## Rb3MgCd2Cl9 in P-3m1
r2SCAN+rVV10 results
calculated least direct gap: 3.46 eV

## Mg<sub>2</sub>CoN<sub>2</sub> in C2/m, #12
HSE06 results
calculated least direct gap: 2.33 eV

## K2Fe2NpO6 in Cm
HSE06 results
calculated least direct gap: 2.08 eV

## Ag2HgSiSe3S in Cm
GW (G₀W₀@r2SCAN) results
calculated least direct gap: 1.34 eV
quasiparticle weight at valence top: 0.75
quasiparticle weight at conduction bottom: 0.78
calculated band gap with spin-orbit coupling: 1.28 eV
calculated least direct gap with spin-orbit coupling: 1.33 eV

## SrCaS<sub>6</sub> in C2, #5
HSE06 results
calculated least direct gap: 2.04 eV
calculated band gap with spin-orbit coupling: 2.04 eV

## C4H4N4O8 in P-1
HSE06 results
calculated least direct gap: 5.29 eV
calculated band gap with spin-orbit coupling: 5.26 eV

## Pa<sub>2</sub>Se<sub>4</sub>Cl in Ima2, #46
HSE06 results
calculated least direct gap: 1.14 eV

## RbMgTiBr<sub>6</sub> in C2/c, #15
HSE06 results
calculated least direct gap: 2.65 eV

## TlSn(SO<sub>4</sub>)<sub>2</sub> in R-3, #148
r2SCAN results
calculated least direct gap: 0.69 eV
calculated band gap with spin-orbit coupling: 0.62 eV

## CeNiH4 in P21/m
HSE06 results
calculated least direct gap: 0.86 eV

## C22H46N6S2 in P-1
r2SCAN+rVV10 results
calculated least direct gap: 4.31 eV

## TlBiHgTe3 in Cmcm
r2SCAN+rVV10 results
calculated least direct gap: 0.80 eV
calculated band gap with spin-orbit coupling: 0.08 eV

## BrIOSr2 in No. 12
r2SCAN+rVV10 results
calculated least direct gap: 4.03 eV
calculated band gap with spin-orbit coupling: 3.99 eV

## CrAmS3 in Pnma
HSE06 results
calculated least direct gap: 0.25 eV

## GdHBrCl in P-6m2, #187
HSE06 results
calculated least direct gap: 4.90 eV

## K<sub>5</sub>Mo<sub>4</sub>O<sub>14</sub>F in C2/c, #15
r2SCAN results
calculated least direct gap: 4.19 eV

## CsHBrCl in Ima2, #46
HSE06 results
calculated least direct gap: 5.86 eV
calculated band gap with spin-orbit coupling: 5.75 eV
calculated least direct gap with spin-orbit coupling: 5.75 eV

## RbSrTmBr<sub>6</sub> in P-31c, #163
HSE06 results
remark: 4f levels left out
calculated least direct gap: 5.98 eV

## KLiPdF<sub>5</sub> in C2/c, #15
HSE06 results
calculated least direct gap: 2.59 eV

## Li<sub>2</sub>BaIrCl<sub>8</sub> in P-1, #2
HSE06 results
calculated least direct gap: 1.51 eV

## Rb<sub>2</sub>FeTe<sub>3</sub>O<sub>12</sub> in R-3m, #166
HSE06 results
calculated least direct gap: 1.39 eV
calculated band gap with spin-orbit coupling: 1.36 eV

## AgBi<sub>2</sub>Cl<sub>8</sub> in P-1, #2
HSE06 results
calculated least direct gap: 1.70 eV
calculated band gap with spin-orbit coupling: 1.68 eV

## Mn3Fe2Ge3O12 in Ia-3d
HSE06 results
calculated least direct gap: 3.26 eV

## CsPa<sub>2</sub>Br<sub>8</sub> in P-1, #2
HSE06 results
calculated least direct gap: 1.67 eV

## KNp<sub>3</sub>O<sub>9</sub> in Pm, #6
HSE06 results
calculated least direct gap: 2.60 eV

## C<sub>16</sub>H<sub>14</sub>N<sub>6</sub>O in P-1, #2
HSE06 results
calculated least direct gap: 4.85 eV
calculated band gap with spin-orbit coupling: 4.81 eV

## Rb<sub>2</sub>PbCeS<sub>4</sub> in P2/m, #10
HSE06 results
calculated least direct gap: 1.45 eV
calculated band gap with spin-orbit coupling: 1.29 eV
calculated least direct gap with spin-orbit coupling: 1.34 eV

## CoF6Ir in No. 148
HSE06 results
calculated least direct gap: 2.00 eV

## Cs<sub>2</sub>NpBr<sub>6</sub> in Fm-3m, #225
HSE06 results
calculated least direct gap: 3.29 eV

## FeSn3Te in Pm-3m
r2SCAN+rVV10 results
calculated least direct gap: 0.67 eV
calculated band gap with spin-orbit coupling: 0.00 eV

## Rb<sub>3</sub>NpSb<sub>2</sub>Te<sub>6</sub> in C2/m, #12
HSE06 results
calculated least direct gap: 1.95 eV

## K3Ru2O6 in R3
r2SCAN results
calculated least direct gap: 0.68 eV